First-principles data

a Si dangling bond (backed by two C and one O) near the interface of SiO2 on 3C-SiC(001), 0.8 Å into the 3C-SiC from interface 1, total charge 0, reaction: Si• + H2O → Si-OH + H / r²SCAN + harmonic transition-state theory (remark: one path at one site in one model; the bonds that change differ from those named; a higher saddle may be missing; more than one step, with one saddle converged; only H's modes are counted; no tunnelling; not checked against measurements) / kinetic isotope effect on the forward rate, hydrogen over deuterium (at 125 °C) 7.7 / kinetic isotope effect on the forward rate, hydrogen over deuterium (at 400 °C) 3.3
the gas-phase ligand exchange Mo(CH2CHCH2)4 + AlH3 → MoH(CH2CHCH2)3 + AlH2(CH2CHCH2) / r²SCAN-D4//ωB97X-D3(BJ) (remark: not checked against measurements; a lower saddle may exist; one step's saddle wasn't found in DFT) / transition-state enthalpy at 298 K (relative to the separated reactants, singlet path, step 1 of 2) 5.3 kJ/mol
additional Ar atom in a-Ti35Si22N43, in one cell, at the most stable site, with nearby atoms Ti 2.62, N 2.65, Si 2.72, N 2.75, N 2.77, Ti 2.99, Ti 3.00, N 3.01, Ti 3.10, Ti 3.26 Å away, without zero-point energy / PBEsol on rescaled r²SCAN geometries (remark: not checked against measurements; a most stable site has a host atom moved to another place, and a lower one may have been missed; a learned potential made the glass) / solution energy at the most stable site (per atom, from Ar gas) 2.82 eV
Mg/W-substituted BaTiO3 in the perovskite structure (1 Ti-site Mg and 1 Ti-site W per 8 f.u.), lowest-energy configuration found, relaxed at zero stress, space group Cm, pseudocubic axes a ≤ b ≤ c, single domain, clamped, 0 K / DFT-LDA (remark: the same calculation in r2SCAN+rVV10 missed its lab check; seems to include a switch that may be irreversible; the cell is polar, so this may be a frozen ferroelectric's response) / permittivity between fields of ±1 MV/cm (along b) 177 / polarization induced by 1 MV/cm (along b, in the stiffer sense) 6.76 μC/cm² / energy density stored at 1 MV/cm (along b, in the stiffer sense) 2.97 J/cm³ / polarization induced by 1 MV/cm (along b, in the softer sense) 24.34 μC/cm² / energy density stored at 1 MV/cm (along b, in the softer sense) 2.75 J/cm³
a-InGaZnO (In:Ga:Zn = 2:3:1), O atom (bonded to 3 In; 2.60 Å from the defect) at interstitial H (charge -1; as a hydroxyl; nearest metals Ga at 2.3 Å, Zn at 2.5 Å, Zn at 2.8 Å, Ga at 2.9 Å and In at 2.9 Å) / r2SCAN meta-GGA (remark: such values missed their lab check; a learned potential made the glass; it may ionize in a larger cell; metals trap two of the electrons, and in HSE06 such forms are almost never as stable as charge +1) / quadrupole coupling C_Q of ¹⁷O 3.76 MHz / field-gradient asymmetry η 0.21
diffusion of subsurface O toward the Ti(0001) surface, 1.9 O atoms/nm², from the lowest-energy site at a depth of 2.15–4.3 Å to the lowest-energy site within 2.15 Å below the surface / RPBE on rescaled rev-vdW-DF2 geometries (remark: the same calculation in rev-vdW-DF2 missed its lab check; magnetic, but relaxed without spin; a lower route may have been missed) / overall barrier (without zero-point energy) 2.13 eV
Bi-doped β-Ga2O3 (C2/m, 8.33% of Ga sites substituted, 3.2×10²¹ cm⁻³), periodic supercell, dopant charge state q = 0, site next to 6 O, undoped r2SCAN cell parameters, SOC not included / r2SCAN meta-GGA (remark: not checked against measurements) / theoretical mean energy of the Bi s level in the gap (above the valence band edge) 1.35 eV / theoretical bottom of the Bi s level in the gap (above the valence band edge) 1.12 eV / theoretical top of the Bi s level in the gap (above the valence band edge) 1.48 eV / filling of the Bi s level in the gap 100 % / share on Bi of the Bi s level in the gap 27 %
Pt interstitial in a-Si2N2O, q = 0, mean over supercells / r2SCAN meta-GGA (remark: a learned potential made the glass) / Bader charge of Pt (at the transition state of migration) -0.25 e / net spin moment (at the transition state of migration) 0.0 μB / distance from Pt to its nearest atom (at the transition state of migration) 2.05 Å / strain energy of the glass (at the transition state of migration) 1.88 eV
a shorted capacitor of polar (Pca21) ZrO2 (001) between Mo(110) electrodes, 8 cation planes thick, bcc Mo strained to fit the film, abrupt single-domain model, polarization counted from cubic fluorite, with 1/2 F added for each outermost cation at its top interface, at the top electrode / r²SCAN+rVV10 (remark: this method missed its lab check; includes any change in the interface's bonding) / change in the electron barrier on polarization switching (pointing away from the electrode minus toward it) -0.08 eV / effective screening length -0.006 Å
Ge(111) surface with each topmost Ge atom bonded to one H atom, etch step (*Ge)GeF3 + HF(g) + NH3(g) → *GeH + GeF4(g) + NH3(g) (HF breaking the last Ge-Ge back bond, with NH3 as the proton's relay; once the site has reacted with 2 HF), supercell cross-section 1.25 nm² / r²SCAN+rVV10 (remark: the saddle covers only a later part of the step) / lower bound on the transition state's imaginary frequency 810 cm-1
amorphous In-Ga oxide (In:Ga = 2:1), O atom (bonded to 2 In and 1 Ga; 3.32 Å from the defect) at an O vacancy holding one H (charge -1; as H on metal; the missing O was bonded to 2 In and 1 Ga; nearest metals Ga at 1.9 Å, In at 2.2 Å, In at 2.3 Å, In at 3.0 Å and In at 3.6 Å) / r2SCAN meta-GGA (remark: not checked against measurements; a learned potential made the glass; it may ionize in a larger cell; metals trap two of the electrons, and in HSE06 such forms are almost never as stable as charge +1; includes a lasting rearrangement of the glass; without the cell's charged background, about 0.2 eV higher per unit of positive charge; with the core hole its sign may differ) / initial-state O 1s binding-energy shift (relative to its element's mean in the defect-free film) 0.06 eV / initial-state O 1s binding-energy shift (relative to the same atom without the defect) 0.14 eV
cubic zirconium carbide (space group Fm-3m, no. 225), Mo interstitial / r2SCAN meta-GGA / Bader charge of Mo 0.98 e / magnetic moment of Mo 0 μB / relaxation volume 27.0 Å³ / shortest Mo-C distance 1.98 Å / shortest Mo-Zr distance 2.49 Å
pristine (-111) facet of m-HfO2, B atom (bonded to 3 F, and to O of the surface) of intact adsorbed BF3, coverage = 0.76/nm2 / HSE06 ΔSCF on r²SCAN+rVV10 geometries (remark: not checked against measurements) / core-level B 1s binding-energy shift (relative to B bonded to 3 F in gaseous BF3) -3.69 eV
O-vacancy defect near the interface of an amorphous HfO2 film on amorphous Al2O3, in the amorphous Al2O3, 5.0 Å away from interface 1 / HSE06 hybrid DFT (remark: one site in one model; includes a wider rearrangement of the stack; a lower state of another sort isn't counted; an unsure charge correction; a lower structure may be missing; this method missed its lab check) / transition level above valence band of amorphous HfO2 (+2/0) 3.54 eV
α-AlF3(01-12) at its sixfold-coordinated site, ligand transfer F* + AlH(CH3)2 → H* + AlF(CH3)2, which hands H to a top Al atom (originally bonded to 6 F), 1.92 nm^2 surface supercell / rev-vdW-DF2//r²SCAN+rVV10 (remark: not checked against measurements) / adsorption energy before reaction (negative if bound) -2.28 eV / reaction energy (from the separated reactants to the separated products) -0.08 eV / reaction energy (from the separated reactants to the adsorbed products, before desorption) -2.58 eV / desorption energy of the gaseous product 2.50 eV
bare gold (111) substrate, band of the skeletal bend at N bonded to two Au and two C (mixed with the antisymmetric Au-N stretch of N bonded to two Au and two C; the lower in wavenumber of 2 such; one mode per cell) at the reacting site after the step SiMe3(NMe2) → SiMe3* + NMe2*, supercell cross-section 1.2 nm² / rev-vdW-DF2 (remark: such values missed their lab check in r2SCAN+rVV10; the real surface's full reconstruction is left out; the product may have lower forms) / harmonic wavenumber 361 cm-1